First-principles data

With DFT (r2SCAN), we obtain for cubic ZnNiAs [F-43m, no. 216] an elastic stiffness c44 of 32.87 GPa, a Poisson's ratio (Voigt–Reuss–Hill average) of 0.381, a polycrystalline longitudinal sound velocity of 4.562 km s⁻¹, a transverse acoustic velocity v<sub>T</sub> in polycrystalline form of 2.002 km s⁻¹ and an elastic Debye temperature θ<sub>D</sub> of 274.1 K.
With DFT (r2SCAN), we obtain for orthorhombic IrV<sub>5</sub> [Cmmm, no. 65] ((100) biaxial strain, ε = +1.5%) (remark: doubtful) a strain energy of 5.236 meV atom⁻¹.
Calculations on orthorhombic MoTa<sub>5</sub> [Cmmm, no. 65] (at 12 GPa) with MACE-MPA-0 (machine-learned potential) yield a cell volume per atom of 17 Å³/atom.
With DFT (PBEsol), we obtain for tetragonal Rh<sub>5</sub>HfY<sub>4</sub> [P4/mmm, no. 123] (+0.5% uniaxial strain parallel to [001]) a near-Fermi-level density of states (DOS, window half-width ≈ 0.2 eV) of 0.488 states/eV per atom.
Calculations on tetragonal W<sub>3</sub>Zr<sub>5</sub> [P4/mmm, no. 123] with LAK yield a near-Fermi-level density of states (DOS, window half-width ≈ 0.2 eV) of 1.330 states/eV per atom.
Calculations on ZrAgZn [P-62m] with rev-vdW-DF2 yield a near-Fermi-level density of states (DOS, window half-width ≈ 0.2 eV) of 0.809 states/eV per atom.
With DFT (r2SCAN), we obtain for beta-CuCNS [R3m, no. 160] (+0.8% uniaxial strain parallel to [11-20]) a directional harmonic mean hole mass ⟨1/m<sub>h</sub>*⟩⁻¹ of 0.705 mₑ, a strain energy of 0.087 meV atom⁻¹ and a uniaxial stress σ (positive in tension) of 0.297 GPa.
With HSE06+D3(BJ), we obtain for triclinic C<sub>20</sub>H<sub>10</sub>N<sub>2</sub> [P-1, no. 2] (at 6 GPa) a calculated electronic band gap of 1.1 eV.
With DFT (PBEsol), we obtain for tetragonal Ga<sub>3</sub>NbV<sub>4</sub> [I4/mmm, no. 139] a cell volume per atom of 14 Å³/atom.
With DFT (PBEsol), we obtain for rhombohedral USrMg<sub>2</sub>O<sub>6</sub> [R-3, no. 148] a Voigt–Reuss–Hill shear modulus of 55.34 GPa, a Young's modulus (Voigt–Reuss–Hill average) of 144.2 GPa, an elastic stiffness c11 of 199.2 GPa, an elastic stiffness c12 of 81.34 GPa and an elastic stiffness c13 of 77.41 GPa.
Calculations on trigonal B<sub>4</sub>NP<sub>2</sub>As [P3m1, no. 156] (at 7.5 GPa) with TPSS yield a cell volume per atom of 10 Å³/atom.
Calculations on CoAg6Al [P4/mmm] (+0.75% biaxial strain in the (001) plane) with MACE-MPA-0 (machine-learned potential) yield a strain energy of 0.509 meV atom⁻¹ and a mean in-plane stress (negative in compression) of 0.635 GPa.
Calculations on monoclinic ZrIn<sub>2</sub>Br<sub>2</sub>I<sub>4</sub> [C2/m, no. 12] with hybrid DFT (HSE06) yield a formation energy of -1.0 eV atom⁻¹.
Calculations on monoclinic AlZnMg<sub>2</sub> [Pm, no. 6] with DFT (r2SCAN) yield a lattice parameter a of 3.175 Å, a lattice parameter b of 4.361 Å, a cell parameter along the c axis of 5.565 Å, a crystal density of 3.162 g/cm3 and an average nearest-neighbour interatomic distance of 2.728 Å.
Calculations on monoclinic FeS<sub>2</sub>I [C2/m, no. 12] ((001) biaxial strain, ε = +4.5%) with DFT (PBEsol) yield a lattice parameter a of 6.284 Å, a lattice parameter b of 3.633 Å, a cell parameter along the c axis of 7.536 Å, a crystal density of 4.959 g/cm3, an average nearest-neighbour interatomic distance of 2.395 Å and a minimum first-shell distance around Fe of 2.313 Å.
Calculations on NiAg [Pmma] with DFT (r2SCAN) (remark: doubtful) yield a formation energy of 0.3 eV atom⁻¹.